Relaxed structures from a DFT study of Be on Al's site at the Al core of the perfect 60° dislocation in AlAs (F-43m)

They can include metastable forms and reference structures, such as a clean host or a free molecule. Learned potentials proposed many of the starting structures, and made any amorphous part.

The defect in the dipole's cell (Al287As288Be, charge -1), relaxed in r2SCAN:
576
Lattice="18.933 -19.7561 -0.9002 22.6942 19.7561 0.4501 0 0 16.0645" pbc="T T T"
As 24.824 -0.43 -0.27
As 23.025 -3.704 -0.018
Al 18.328 -2.875 -0.029
Al 25.334 -2.861 -0.015
As 20.884 -6.992 0.147
Al 23.192 -6.169 0.119
As 16.088 -3.751 0.069
As 30.361 -3.419 0.146
As 20.661 -16.874 0.214
Al 23.034 -16.04 0.209
As 23.203 -13.569 0.231
Al 25.563 -12.772 0.241
As 25.621 -10.278 0.213
Al 20.938 -9.456 0.213
Al 27.964 -9.437 0.246
As 27.975 -6.916 0.176
Al 16.261 -6.197 0.22
Al 30.312 -5.982 0.236
Al 16.118 -16.057 0.272
As 16.287 -13.6 0.332
Al 18.587 -12.753 0.266
As 18.634 -10.292 0.266
Al 14.054 -9.507 0.391
As 14.005 -7.074 0.398
Al 11.621 -3.013 0.429
Al 32.907 -2.739 0.448
As 11.116 -0.631 0.361
As 11.771 -10.334 0.519
Al 9.462 -6.384 0.629
As 40.477 -0.437 0.614
As 7.142 -7.071 0.736
As 33.573 -0.351 0.716
Al 35.961 0.444 0.651
As 9.449 -3.998 0.758
As 36.511 2.859 0.789
Al 5.166 -2.847 0.891
Al 34.428 6.998 0.909
Be 32.169 3.947 0.974
As 32.166 6.173 1.009
As 5.746 -0.431 1.086
Al 8.185 0.338 1.089
Al 1.217 0.445 1.056
As 8.853 2.759 1.134
As 30.073 3.173 1.055
Al 29.854 10.27 1.112
Al 11.357 3.463 1.246
As 11.331 6.013 1.227
Al 27.597 7.069 1.176
As 13.674 9.459 1.238
As 27.547 9.496 1.203
As 25.334 6.186 1.297
Al 13.663 6.937 1.294
As 20.684 9.448 1.329
Al 16.022 10.281 1.307
Al 22.993 10.289 1.3
As 23.049 12.748 1.332
As 16.09 12.768 1.31
Al 25.356 13.606 1.29
As 16.249 2.844 1.422
Al 25.47 3.739 1.358
As 18.412 6.154 1.365
Al 20.724 6.984 1.356
Al 18.451 13.572 1.351
As 18.657 16.035 1.413
As 25.537 16.061 1.374
Al 21.033 16.886 1.419
As 14.412 -0.527 1.524
As 23.222 2.861 1.457
Al 18.56 3.687 1.451
Al 16.656 0.39 1.625
As 21.359 -0.437 1.712
As 28.282 -0.348 1.722
Al 23.624 0.424 1.698
As 19.518 -3.713 2.002
As 26.627 -3.646 2.034
Al 21.798 -2.876 1.96
Al 30.27 0.965 1.971
As 24.405 -6.974 2.141
Al 19.703 -6.17 2.148
Al 14.913 -2.917 2.058
Al 28.971 -2.743 2.083
Al 19.543 -16.038 2.229
Al 22.051 -12.743 2.24
As 22.108 -10.273 2.223
Al 24.437 -9.453 2.212
As 17.423 -7.014 2.227
Al 26.732 -6.127 2.162
As 17.213 -16.902 2.267
As 19.724 -13.576 2.267
As 29.125 -10.321 2.27
Al 17.486 -9.465 2.278
As 31.484 -6.884 2.271
Al 15.179 -12.749 2.351
As 15.203 -10.308 2.384
Al 12.861 -6.272 2.422
Al 33.867 -6.128 2.413
As 12.737 -3.851 2.418
Al 10.628 -9.548 2.541
As 34.035 -3.649 2.462
Al 36.472 -2.86 2.525
As 10.604 -7.142 2.611
As 37.027 -0.439 2.645
Al 39.398 0.423 2.631
Al 6.055 -6.224 2.766
Al 8.446 -3.11 2.804
Al 32.661 0.754 2.755
As 33.15 3.133 2.808
Al 35.454 3.774 2.804
As 6.133 -3.788 2.876
As 35.587 6.204 2.889
Al 28.821 3.888 3.05
Al 31.064 7.066 2.986
As 9.012 -0.735 3.113
As 2.296 -0.411 3.059
Al 4.677 0.439 3.09
As 5.241 2.872 3.115
Al 7.674 3.629 3.139
As 31.002 9.484 3.092
As 7.787 6.123 3.155
As 28.754 6.301 3.163
Al 10.16 6.906 3.217
Al 12.51 10.34 3.228
Al 26.419 10.309 3.225
As 12.662 2.732 3.285
As 14.885 6.132 3.323
Al 24.181 7.007 3.309
As 17.195 9.449 3.322
As 24.13 9.459 3.299
Al 19.527 10.272 3.337
As 26.443 12.749 3.282
Al 21.926 13.58 3.35
Al 13.125 0.264 3.431
As 26.633 2.913 3.361
Al 14.99 3.643 3.393
As 21.894 6.161 3.367
Al 17.217 6.97 3.361
As 19.594 12.739 3.356
As 22.132 16.04 3.418
Al 24.47 16.915 3.397
As 19.77 2.861 3.481
Al 22.053 3.703 3.451
As 17.883 -0.44 3.678
As 24.828 -0.429 3.744
Al 20.154 0.413 3.682
Al 27.056 0.501 3.681
As 23.025 -3.704 3.997
Al 18.329 -2.873 3.987
Al 25.335 -2.861 3.999
Al 23.192 -6.168 4.135
As 16.089 -3.748 4.085
As 20.661 -16.874 4.23
Al 23.035 -16.04 4.225
As 23.203 -13.569 4.248
As 25.621 -10.278 4.229
Al 20.938 -9.456 4.229
As 20.884 -6.992 4.163
As 27.975 -6.916 4.191
Al 16.264 -6.192 4.235
As 30.361 -3.418 4.16
Al 16.114 -16.056 4.282
As 16.286 -13.599 4.345
Al 18.587 -12.752 4.281
Al 25.563 -12.772 4.257
As 18.633 -10.292 4.281
Al 27.964 -9.437 4.262
Al 30.313 -5.982 4.251
Al 14.065 -9.495 4.406
As 14.009 -7.065 4.414
Al 11.621 -3.013 4.445
As 11.116 -0.631 4.379
As 11.78 -10.311 4.532
Al 32.905 -2.739 4.459
Al 9.462 -6.385 4.643
As 40.477 -0.437 4.63
As 7.143 -7.075 4.749
As 33.578 -0.344 4.714
Al 35.967 0.442 4.662
As 9.45 -3.999 4.774
As 36.499 2.861 4.79
Al 5.166 -2.847 4.907
Al 32.21 3.931 4.91
Al 34.482 7.029 4.913
As 32.166 6.336 5.015
As 5.745 -0.431 5.102
Al 8.185 0.339 5.105
Al 1.218 0.445 5.072
As 29.93 3.127 5.075
Al 29.854 10.265 5.117
As 8.853 2.759 5.151
As 11.331 6.013 5.244
Al 27.596 7.07 5.181
As 27.547 9.495 5.216
Al 11.357 3.463 5.263
As 25.334 6.186 5.311
Al 13.663 6.937 5.31
As 20.684 9.448 5.345
As 13.674 9.459 5.254
Al 16.022 10.281 5.323
Al 22.994 10.289 5.315
As 23.049 12.748 5.348
As 16.09 12.768 5.327
Al 25.356 13.606 5.306
As 16.25 2.845 5.438
Al 25.475 3.74 5.364
As 18.413 6.155 5.381
Al 20.724 6.984 5.372
Al 18.451 13.572 5.368
As 18.657 16.035 5.429
As 25.536 16.061 5.39
Al 21.033 16.886 5.435
As 14.413 -0.526 5.54
As 23.227 2.861 5.47
Al 18.56 3.687 5.467
Al 16.657 0.391 5.641
As 21.362 -0.436 5.727
As 28.269 -0.361 5.739
Al 23.627 0.424 5.712
As 19.519 -3.713 6.018
Al 21.799 -2.876 5.976
Al 30.266 0.926 5.984
As 26.624 -3.651 6.051
Al 14.914 -2.916 6.074
Al 28.969 -2.754 6.1
Al 19.541 -16.038 6.244
As 22.107 -10.273 6.239
Al 24.436 -9.454 6.228
As 17.424 -7.013 6.243
As 24.404 -6.975 6.157
Al 19.704 -6.169 6.164
Al 26.731 -6.131 6.178
As 17.208 -16.901 6.279
As 19.723 -13.576 6.283
Al 22.05 -12.743 6.256
As 29.125 -10.321 6.286
Al 17.489 -9.465 6.294
As 31.484 -6.883 6.287
Al 15.186 -12.747 6.367
As 15.204 -10.306 6.4
Al 12.863 -6.269 6.439
Al 33.866 -6.127 6.428
As 12.737 -3.849 6.434
As 34.034 -3.646 6.477
Al 36.472 -2.861 6.541
Al 10.633 -9.542 6.561
As 10.604 -7.138 6.628
Al 39.399 0.423 6.647
As 37.026 -0.438 6.66
Al 6.056 -6.226 6.78
Al 8.446 -3.11 6.819
Al 32.659 0.702 6.767
Al 35.509 3.779 6.827
As 6.134 -3.789 6.891
As 33.215 3.072 6.934
As 35.589 6.207 6.908
Al 31.04 7.097 7.044
As 9.011 -0.735 7.129
As 2.295 -0.41 7.076
Al 4.676 0.439 7.107
As 5.24 2.871 7.132
Al 28.787 3.904 7.111
As 30.999 9.507 7.114
Al 7.674 3.629 7.156
As 7.787 6.123 7.171
As 28.742 6.313 7.182
Al 10.16 6.906 7.234
Al 12.51 10.34 7.244
Al 26.419 10.309 7.24
As 12.663 2.732 7.302
As 14.885 6.132 7.339
Al 24.182 7.007 7.324
As 17.195 9.449 7.339
As 24.13 9.458 7.315
As 26.444 12.748 7.297
Al 13.126 0.265 7.447
As 26.614 2.908 7.382
Al 14.99 3.644 7.409
As 21.895 6.16 7.383
Al 17.217 6.97 7.378
Al 19.527 10.272 7.354
As 19.594 12.739 7.373
Al 21.926 13.58 7.366
As 22.131 16.04 7.434
Al 24.47 16.915 7.413
As 19.771 2.861 7.497
Al 22.055 3.703 7.466
As 17.884 -0.439 7.694
Al 20.155 0.414 7.697
Al 27.056 0.497 7.703
As 24.828 -0.43 7.762
As 23.025 -3.704 8.014
Al 18.33 -2.873 8.003
Al 25.334 -2.863 8.016
As 16.09 -3.747 8.101
As 20.657 -16.874 8.246
Al 23.032 -16.04 8.241
As 25.621 -10.278 8.245
Al 20.939 -9.456 8.245
As 20.884 -6.992 8.179
As 27.974 -6.917 8.208
Al 23.193 -6.169 8.151
As 30.359 -3.421 8.179
Al 16.127 -16.056 8.305
As 23.202 -13.569 8.264
Al 18.589 -12.752 8.298
Al 25.562 -12.773 8.273
As 18.634 -10.291 8.298
Al 27.964 -9.438 8.278
Al 16.265 -6.192 8.252
Al 30.312 -5.985 8.268
As 16.287 -13.599 8.364
Al 14.068 -9.493 8.423
As 14.009 -7.064 8.431
As 11.116 -0.63 8.393
Al 11.622 -3.012 8.462
Al 32.904 -2.751 8.481
As 11.781 -10.308 8.55
As 40.475 -0.435 8.648
Al 9.463 -6.383 8.661
As 33.577 -0.356 8.74
Al 35.969 0.437 8.68
As 7.142 -7.068 8.768
As 9.45 -3.998 8.791
As 36.515 2.856 8.82
Al 5.167 -2.85 8.923
Al 34.489 7.034 8.939
Al 32.191 3.943 8.986
As 32.169 6.344 9.04
As 5.745 -0.432 9.118
Al 8.184 0.338 9.121
Al 1.216 0.445 9.089
As 29.924 3.12 9.1
Al 29.85 10.275 9.144
As 8.853 2.758 9.167
Al 27.589 7.076 9.209
As 27.545 9.5 9.235
Al 11.357 3.463 9.279
As 11.331 6.013 9.26
As 25.331 6.186 9.329
Al 13.663 6.937 9.326
As 13.674 9.459 9.27
Al 16.022 10.282 9.339
Al 22.994 10.288 9.332
As 16.089 12.771 9.343
Al 25.357 13.605 9.322
Al 25.466 3.74 9.39
As 18.413 6.155 9.397
Al 20.725 6.984 9.388
As 20.685 9.448 9.361
As 23.049 12.748 9.364
Al 18.451 13.572 9.384
As 18.655 16.037 9.446
As 25.537 16.06 9.406
As 16.251 2.845 9.454
As 23.221 2.86 9.488
Al 18.563 3.687 9.484
Al 21.032 16.886 9.451
As 14.414 -0.526 9.556
As 21.361 -0.437 9.744
Al 16.657 0.391 9.657
Al 23.627 0.423 9.731
As 28.269 -0.361 9.761
As 19.519 -3.713 10.034
Al 21.799 -2.876 9.993
Al 30.26 0.928 10.039
As 26.624 -3.651 10.068
Al 14.914 -2.916 10.09
Al 28.969 -2.755 10.12
Al 24.436 -9.454 10.245
As 24.404 -6.975 10.174
Al 19.704 -6.17 10.18
Al 26.731 -6.132 10.194
As 17.207 -16.901 10.306
Al 19.54 -16.038 10.264
As 19.722 -13.577 10.3
Al 22.05 -12.744 10.273
As 22.107 -10.274 10.256
As 29.125 -10.321 10.303
Al 17.489 -9.465 10.312
As 17.424 -7.014 10.26
As 31.483 -6.883 10.304
Al 15.186 -12.747 10.387
As 15.204 -10.307 10.418
Al 33.866 -6.127 10.448
Al 12.863 -6.269 10.456
As 12.738 -3.849 10.451
As 34.032 -3.645 10.501
Al 10.633 -9.543 10.582
As 10.605 -7.138 10.645
Al 36.471 -2.861 10.559
As 37.021 -0.438 10.682
Al 39.395 0.423 10.665
Al 6.057 -6.226 10.802
Al 8.446 -3.11 10.836
Al 32.66 0.706 10.791
As 6.134 -3.79 10.909
Al 35.51 3.778 10.852
As 35.589 6.207 10.93
As 33.217 3.074 10.983
As 9.012 -0.736 11.145
As 2.295 -0.411 11.091
Al 4.676 0.439 11.123
As 5.24 2.871 11.146
Al 28.787 3.904 11.145
Al 31.039 7.096 11.079
As 30.999 9.507 11.133
Al 7.674 3.629 11.171
As 7.787 6.123 11.187
As 28.742 6.313 11.2
Al 10.16 6.906 11.25
As 12.663 2.732 11.317
Al 24.181 7.006 11.345
As 24.13 9.458 11.332
Al 12.51 10.339 11.261
Al 26.418 10.311 11.261
As 26.444 12.75 11.315
As 26.613 2.908 11.402
Al 14.99 3.644 11.425
As 14.885 6.132 11.355
As 21.894 6.16 11.4
Al 17.217 6.97 11.393
As 17.195 9.449 11.354
Al 19.527 10.272 11.369
As 19.595 12.739 11.388
Al 21.926 13.58 11.382
As 22.132 16.04 11.449
Al 24.471 16.914 11.428
Al 13.126 0.264 11.463
As 19.772 2.861 11.514
Al 22.056 3.703 11.487
As 17.884 -0.44 11.71
Al 20.154 0.413 11.714
Al 27.056 0.497 11.728
As 24.827 -0.43 11.779
As 23.025 -3.705 12.03
Al 18.33 -2.873 12.02
Al 25.334 -2.862 12.034
As 16.09 -3.748 12.118
As 20.884 -6.992 12.196
As 27.975 -6.917 12.225
Al 23.192 -6.169 12.167
As 30.359 -3.419 12.197
As 20.661 -16.875 12.262
Al 16.113 -16.057 12.328
Al 23.034 -16.04 12.257
As 23.203 -13.569 12.28
Al 18.586 -12.753 12.316
Al 25.563 -12.773 12.289
As 18.633 -10.293 12.315
As 25.621 -10.278 12.262
Al 20.938 -9.457 12.262
Al 27.964 -9.438 12.294
Al 16.264 -6.193 12.269
Al 30.312 -5.984 12.285
As 16.284 -13.6 12.383
Al 14.065 -9.496 12.441
As 14.009 -7.065 12.447
As 11.116 -0.631 12.409
Al 11.621 -3.013 12.478
Al 32.903 -2.738 12.504
As 11.78 -10.312 12.569
Al 9.462 -6.385 12.679
As 40.476 -0.437 12.664
Al 35.957 0.442 12.702
As 7.144 -7.075 12.788
As 9.449 -3.999 12.807
As 33.561 -0.34 12.776
Al 5.166 -2.847 12.94
As 36.497 2.859 12.853
Al 34.482 7.028 12.966
As 5.745 -0.431 13.134
Al 8.185 0.338 13.137
Al 1.217 0.445 13.105
As 29.93 3.115 13.119
Al 32.207 3.929 13.064
As 32.166 6.336 13.066
As 8.853 2.758 13.183
Al 27.592 7.075 13.232
Al 29.854 10.264 13.171
Al 11.357 3.463 13.295
As 11.331 6.013 13.276
As 25.333 6.186 13.347
Al 13.663 6.937 13.343
As 13.674 9.459 13.287
As 27.545 9.499 13.252
Al 22.994 10.289 13.348
Al 25.356 13.606 13.339
Al 25.477 3.74 13.417
As 18.413 6.154 13.413
Al 20.724 6.984 13.405
As 20.684 9.448 13.377
Al 16.022 10.281 13.355
As 23.049 12.748 13.38
As 16.09 12.768 13.359
Al 18.451 13.572 13.4
As 25.536 16.061 13.422
As 16.25 2.844 13.47
As 23.228 2.862 13.508
Al 18.56 3.687 13.5
As 18.657 16.035 13.462
Al 21.033 16.886 13.467
As 14.413 -0.527 13.572
Al 16.656 0.39 13.674
Al 23.625 0.424 13.748
As 21.36 -0.437 13.76
As 28.273 -0.358 13.781
Al 21.798 -2.876 14.009
As 19.518 -3.714 14.05
As 26.623 -3.65 14.084
Al 14.914 -2.917 14.106
Al 28.968 -2.751 14.137
Al 30.259 0.939 14.1
As 24.404 -6.975 14.19
Al 19.703 -6.17 14.197
Al 26.731 -6.131 14.211
As 17.213 -16.903 14.317
Al 19.543 -16.038 14.277
As 19.723 -13.577 14.316
Al 22.051 -12.744 14.289
As 22.107 -10.274 14.272
As 29.125 -10.321 14.319
Al 17.486 -9.466 14.328
Al 24.436 -9.454 14.261
As 17.423 -7.015 14.276
As 31.484 -6.884 14.32
Al 15.176 -12.751 14.405
As 15.202 -10.31 14.434
Al 12.861 -6.272 14.473
Al 33.867 -6.128 14.462
As 12.737 -3.851 14.467
As 34.035 -3.649 14.513
Al 10.629 -9.547 14.602
Al 36.472 -2.86 14.574
As 10.604 -7.141 14.661
As 37.022 -0.438 14.696
Al 39.395 0.422 14.68
Al 6.056 -6.224 14.816
Al 32.671 0.768 14.834
As 6.133 -3.788 14.924
Al 8.446 -3.11 14.852
Al 35.446 3.77 14.881
As 35.585 6.201 14.953
As 2.296 -0.411 15.108
Al 4.677 0.439 15.139
As 33.151 3.132 15.119
Al 31.063 7.066 15.136
As 9.012 -0.735 15.16
As 5.24 2.872 15.163
Al 7.674 3.629 15.187
Al 28.821 3.895 15.194
As 7.787 6.123 15.203
As 28.748 6.309 15.214
As 31.002 9.485 15.156
As 12.662 2.732 15.333
Al 10.16 6.906 15.266
As 24.129 9.459 15.348
Al 12.51 10.34 15.277
Al 26.419 10.309 15.278
As 26.443 12.749 15.331
As 26.632 2.911 15.426
Al 14.99 3.644 15.441
As 14.885 6.132 15.371
As 21.894 6.16 15.416
Al 17.217 6.97 15.409
Al 24.181 7.007 15.361
As 17.195 9.448 15.37
Al 19.527 10.272 15.386
As 19.595 12.739 15.405
Al 21.926 13.58 15.398
Al 24.47 16.914 15.445
Al 13.125 0.264 15.479
As 19.769 2.86 15.53
Al 22.053 3.703 15.501
As 22.132 16.039 15.466
As 17.883 -0.441 15.726
Al 20.153 0.412 15.73
Al 27.052 0.498 15.743
